First-principles data

Crystal & Symmetry & Case & Method & Work function [eV] \\
\hline
Hf$_{2}$ZnSi (110) & P2$_{1}$/m, no. 11 & 8.9 Å film & DFT-PBEsol & 4.1 \\